1. LiCaVO4 (#63): DFT-HSE06 calculated band gap 5.24 eV
2. hübnerite (MnWO4): GW (G0W0 from r²SCAN) calculated band gap 3.16 eV
3. Mg2Cd2TeSe3 (#5): GW (G0W0 from r²SCAN) calculated band gap 2.93 eV
4. Gd3Y13O24 (#1): DFT-HSE06 calculated band gap 5.52 eV
5. RbTl2PuF6 (#14): DFT-HSE06 calculated band gap 2.82 eV
6. C12H25NO13 (#1): DFT-HSE06 calculated band gap 6.32 eV
7. Cs2RbAu3 (#123): DFT-HSE06 calculated band gap 0.85 eV
8. C4H10TeS2Br4 (#1): r²SCAN+rVV10 calculated band gap 2.46 eV
9. K2NaAgSe2 (Ibam): DFT-HSE06 calculated band gap 2.18 eV
10. CaYNiO4 (#107): DFT-HSE06 calculated band gap 0.00 eV
11. KHgPS4 (#11): DFT-HSE06 calculated band gap 2.37 eV
12. LaRhIrSnP (#129): DFT-HSE06 calculated band gap 0.00 eV
13. CsSm(SeO3)2 (#15): DFT-HSE06 (remark: 4f levels left out) calculated band gap 5.45 eV
14. Li8Zn2Ge3 (#167): DFT-HSE06 calculated band gap 0.00 eV
15. KBiMgS3 (P21/m): DFT-HSE06 calculated band gap 2.77 eV
16. C4O2SCl4 (#15): DFT-HSE06 calculated band gap 3.04 eV